Computed values

With B2GP-PLYP-D3(BJ)//ωB97X-D3(BJ), we obtain for the gas-phase ion-pair formation e⁻ + IrMe(CO)2 → IrMe(CO)⁻ + CO⁺ + e⁻ (remark: not checked against measurements) a thermochemical threshold energy at 0 K of 13.94 eV.